DFT results

r2SCAN+rVV10 gives the reaction AlCl3(g) → AlCl2* + Cl* (dissociative adsorption; AlCl2 goes to the Ge rest atom and Cl to the Ge adatom) at an adatom and the nearest rest atom (bare Ge and bare Ge) on clean Ge(111)-2×2 adatom surface (surface cell area 1.66 nm²) an Al–Ge distance for the bond formed in the reaction, in the product of 2.44 Å and a Cl–Ge distance for the bond formed in the reaction, in the product of 2.20 Å.